crystal; system; method; remark; thermodynamic charge-state transition energy (0/-1) measured from the valence band top of 4H-SiC [eV]; thermodynamic charge-state transition energy (-1/-2) measured from the valence band top of 4H-SiC [eV]
a Si dangling bond (backed by three C) with B in place of the Si near the interface of SiO2 on the polar faces of 4H-SiC; 0.8 Å into the 4H-SiC from interface 1, the Si face, (0001), of 4H-SiC against SiO2; HSE06; "one site in one model; one charge is only metastable; this method missed its lab check"; 3.23; 3.83